Simulation summary

We ran r²SCAN on GaIn3IrSr (Pmma, #51) and found that its Ir 5d orbital occupancy per atom is 8.1, its occupied Ir 5d band center relative to the Fermi level is -2.81 eV, its In 5s orbital occupancy per atom is 1.1, its occupied In 5s band center relative to the Fermi level is -5.78 eV, its In 5p orbital occupancy per atom is 2.2 and its occupied In 5p band center relative to the Fermi level is -3.09 eV.